Computed values

[RPBE] Mn diffusion along the Σ27 (115)[1-10] symmetric tilt grain boundary in fcc Cu (remark: the same calculation in r2SCAN missed its lab check): energy of substitutional Mn relative to the lowest-energy Mn configuration there = 0.00 eV, substitutional manganese–copper vacancy pair energy relative to the most stable manganese state there = 0.76 eV, interstitial or interstitialcy Mn defect energy, with the most stable Mn state there as zero = 1.33 eV
[r²SCAN] Mn diffusion along the coincidence interface of Cu(001) with TiN(001), 13:9 supercell match, relative rotation 33.7°, with the strain (1.5% and 1.5%) applied to TiN (remark: this method missed its lab check; an idealized interface): energy of substitutional Mn relative to the lowest-energy Mn configuration there = 0.00 eV, substitutional manganese–copper vacancy pair energy relative to the most stable manganese state there = 0.25 eV, interstitial or interstitialcy Mn defect energy, with the most stable Mn state there as zero = 0.44 eV